DFT results

| compound | system | theory | remark | Rh 3d5/2 binding energy (referenced to the Fermi level, calibrated to one measured line) [eV] | Rh 3d5/2 BE shift from the substrate signal [eV] |
|---|---|---|---|---|---|
| bare Rh(111) | surface Rh atom (bonded to 9 Rh, and to Mo of the adsorbate; level with the adsorbate-free surface's top heavy atom) beside the adsorbed product of the step MoOCl4 → MoOCl3* + Cl*, coverage 1.01 per nm² | PBEsol ΔSCF on r2SCAN+rVV10 geometries | its lab check passed, but had no case like this; the product may have lower forms | 307.23 | 0.01 |